formula & symmetry & method & result \\
\hline
Cu2V3(P5TeO20)(PO4) & No. 1 & r2SCAN+U & elastic stiffness C45 0.4 GPa; elastic stiffness C46 7.1 GPa; elastic stiffness C56 -0.3 GPa \\
Sc2CoSi3 & No. 8 & DFT-r2SCAN & elastic stiffness C11 213 GPa; elastic stiffness C12 83.0 GPa; elastic stiffness C13 49.3 GPa; elastic stiffness C22 229 GPa; elastic stiffness C23 103 GPa; elastic stiffness C33 186 GPa \\
GaHf5S8 & No. 12 & DFT-r2SCAN & elastic stiffness C46 6.2 GPa \\
CuAuSn2Se4 & Fmm2 & r2SCAN+rVV10 & elastic stiffness C44 15.2 GPa; elastic stiffness C55 5.8 GPa; elastic stiffness C66 11.7 GPa \\
Ca2LaNbO6 & No. 7 & DFT-r2SCAN & elastic stiffness C11 230 GPa; elastic stiffness C12 112 GPa; elastic stiffness C13 90.1 GPa; elastic stiffness C22 232 GPa; elastic stiffness C23 86.4 GPa; elastic stiffness C33 212 GPa \\
Sr4GaRuO8 & No. 65 & DFT-r2SCAN & elastic stiffness C11 215 GPa; elastic stiffness C12 87.4 GPa; elastic stiffness C13 71.6 GPa; elastic stiffness C22 249 GPa; elastic stiffness C23 86.8 GPa; elastic stiffness C33 214 GPa \\
RuIrGaSi & No. 216 & DFT-r2SCAN & elastic stiffness C11 467 GPa; elastic stiffness C12 159 GPa; elastic stiffness C44 66.0 GPa \\
CsAlH5As3O12 & No. 9 & DFT-r2SCAN & elastic stiffness C11 111 GPa; elastic stiffness C12 27.8 GPa; elastic stiffness C13 26.7 GPa; elastic stiffness C22 56.7 GPa; elastic stiffness C23 23.0 GPa; elastic stiffness C33 60.8 GPa \\